DFT results

Within HSE06-D3(BJ)//r2SCAN+rVV10, the reaction H2O(g) → OH* + H* (dissociative adsorption) at neighbouring atoms of two dimers in one row (bare Ge and bare Ge) on clean Ge(001)-2×1 (2.56 nm² cell) (remark: r2SCAN+rVV10 missed its lab check on barriers) is found to have a ΔE‡ (from the adsorbed state) of 0.96 eV, a ΔE$_{TS}$ with reactants at infinite separation as reference of 0.39 eV and an E$_{a}$,rev of 1.26 eV.

the reaction in water in which the HO$_{2}$⁻ anion oxidizes the Ge–H bond of the Ge cluster model Ge(GeH$_{3}$)(OH)$_{2}$-H (3 further explicit waters, etchant at 1 mol/L, multistep oxidation) was studied in ωB97M-V/C-PCM//B3LYP-D4 (remark: this method missed its lab check), where its Gibbs energy change ΔG for forming the prereaction complex from the separated reactants at 25 °C equals 6.6 kJ mol⁻¹, its relative Gibbs energy of TS1 (Ge-O bond forming and H transfer, 25 °C, separated reactants taken as zero) equals 15.6 kJ mol⁻¹, its ΔG$_{IM}$ relative to the sum of the isolated reactants (adduct intermediate, T = 25 °C) equals 1.1 kJ mol⁻¹ and its Gibbs free energy change from the separated reactants to the product complex at 25 °C equals -372.4 kJ mol⁻¹.

Ru(CO)$_{4}$ on the Al-terminated (100) surface of RuAl was studied in RPBE//rev-vdW-DF2 (remark: the same calculation in rev-vdW-DF2 missed its lab check on binding energies), where its ΔG$_{ads}$ (harmonic approximation, 200 °C, 10 Pa) equals -0.62 eV, its ΔG$_{ads}$ (harmonic approximation, 300 °C, 10 Pa) equals -0.34 eV and its ΔG$_{ads}$ (harmonic approximation, 400 °C, 10 Pa) equals -0.07 eV.

Within HSE06, an N vacancy with added O near the interface of Si3N4 on Si(001) (0.1 Å into the Si from interface 1) (remark: one site in one model; one charge is only metastable; this method missed its lab check) is found to have a Fermi energy relative to the Si VBM at which charge states 0 and -1 are equally stable of 1.20 eV.

the reaction of gaseous Ni(PF$_{3}$)$_{4}$ with 2 SiH$_{3}$CH$_{3}$(g) to give solid NiSi$_{2}$, 4 PF$_{3}$(g), 2 H$_{2}$(g) and 2 CH$_{4}$(g) was studied in ωB97M-V with measured sublimation enthalpies and rev-vdW-DF2's formation energy of the solid (remark: this method missed its lab check), where its ΔH$_{rxn}$(298 K) equals -0.69 eV.

gaseous InMe2(O2CH) (name: (formato)dimethylindium) was studied in ωB97X-D3(BJ), where its In–C distance (center to ligand) equals 2.122 angstrom, its In–O distance (center to ligand) equals 2.256 angstrom, its C–In–C interatomic angle equals 142 deg, its carbon–indium–oxygen angle equals 106 deg and its O–In–O interatomic angle equals 59 deg.

Within RPBE//r2SCAN+rVV10, the reaction Hf(Me2amd)2* + H(Me2amd)(g) → Hf(Me2amd)3* + H* (on O) (Me2amd = N,N'-dimethylacetamidinate) at a top Hf atom (originally bonded to 5 O) on clean amorphous HfO$_{2}$ surface (1.19 nm² cell) (remark: not checked against measurements; a state may be metastable; crowded by its periodic images; one patch of a glass that a learned potential made; the last uptake includes an O atom's return to its site) is found to have a reaction energy of ligand uptake of -0.22 eV.

Within r2SCAN+rVV10, charge-compensated Be-doped tetragonal Hf$_{0.5}$Zr$_{0.5}$O$_{2}$ (P42/nmc) with Be on 3.12% of cation sites and vacancies on 1.56% of O sites (clamped to the polar phase's (111) plane at -2% biaxial strain, in its own lowest orientation, one quasi-random Zr16Hf15BeO63 cell) (remark: this method missed its lab check; the tetragonal cell is distorted, and is tetragonal only on average) is found to have a mean strain-clamped static permittivity, electronic plus ionic of 32.2, a static relative permittivity perpendicular to the film plane, strain held fixed, 4-fold axis inclined about 55° to the normal of 29.1, an ε$_{min}$^S (static, smallest principal value) of 17.9, an intermediate principal static κ at fixed strain of 32.8 and a greatest principal value of the static relative permittivity tensor at zero strain change of 45.8.